First-principles data

| formula | system | method | remark | result |
|---|---|---|---|---|
| α-cristobalite SiO2(101) with 4.9 single silanols per nm² | reaction O-BCl2* + H2O + H2O → O-BCl(OH)* + HCl + H2O (co-reactant's ligand exchange; following O-H* + BCl3 → O-BCl2* + HCl; the grafted B is bonded to one O of the surface), 1.63 nm² cell | r²SCAN+rVV10 | - | lower bound on the transition state's imaginary frequency 107 cm-1 |
| Cl-passivated Si(001)-2×1 | reaction GeCl2(g) + Cl* → GeCl3* (insertion in a surface bond) at a surface Ge atom next to Si, in-plane supercell area of 2.36 nm² | r²SCAN+rVV10 | so low a frequency is only rough | lower bound on the transition state's imaginary frequency 106 cm-1 |
| Si(110), with one H on each top Si atom | etch step Cl2(g) → Cl (on a further H) + Cl (on the site's own Si and its neighbour Si), with the surface's Si-Si (the named bond) and Si-H parted, which frees HCl (the first reaction of Cl2 near the Si-Si chain bond of (*Si)(*SiH)SiCl2; once the site has reacted with 1 HCl), 1.25 nm² cell | r²SCAN+rVV10 | so low a frequency is only rough | lower bound on the transition state's imaginary frequency 141 cm-1 |
| TiN(111) surface with 1 ML of F at the lattice positions of the next N layer | reaction Ru(tmm)(CO)3 → Ru(tmm)(CO)2* + CO (Ru(tmm)(CO)3 = tricarbonyl(trimethylenemethane)ruthenium), A = 0.93 nm² per cell | r²SCAN+rVV10 | - | lower bound on the transition state's imaginary frequency 50 cm-1; zero-point correction to the transition-state energy (relative to the separated reactants) -0.06 eV |
| bare ruthenium(0001) | reaction CoCp2 → Co(C5H5)* + C5H5* (CoCp2 = bis(cyclopentadienyl)cobalt), A = 1.01 nm² per cell | r²SCAN+rVV10 | an unconfirmed saddle | lower bound on the transition state's imaginary frequency 34 cm-1 |
| slab of AlN(10-10) with one NH2 adsorbed at each top-layer Al site and one H at each top-layer N site | etch step *Al + *NH2 + HF(g) + HF(g) → *Al-F + HF(g) + NH3(g) (HF turning NH2 into NH3, with a second HF as the proton's relay), simulation cell of 0.93 nm² | r²SCAN+rVV10 | the saddle covers only a later part of the step; so low a frequency is only rough | lower bound on the transition state's imaginary frequency 107 cm-1 |
| OH-functionalized (0001) surface of 4H-SiC (one Si–OH bond per top Si atom) | etch step (*C)3Si(OH) + H2O(g) + H2O(g) → (*C)2Si(OH)2 + *CH + H2O(g) (H2O breaking the Si-C back bond, with a second H2O as the proton's relay), simulation cell of 0.98 nm² | r²SCAN+rVV10 | on the hexagonally stacked one of this polytype's two terraces; the saddle covers only a later part of the step | lower bound on the transition state's imaginary frequency 666 cm-1 |
| bare amorphous Al2O3 | reaction HfCl4 → HfCl3* + Cl* (dissociative adsorption), 1.11 nm² cell | r²SCAN+rVV10 | one patch of a glass that a learned potential made; so low a frequency is only rough | lower bound on the transition state's imaginary frequency 49 cm-1 |